Simulation summary

With PBE+D3, we obtain for a (010)-oriented surface of SiCO₄ in Cc (7.8 Å thick film) a calculated minimum direct band gap of 5.597 eV.
Calculations on a (010)-oriented surface of PtAuSn₈ in C222 (17.6 Å thick film) with DFT-PBE yield a surface energy of 0.3 J/m².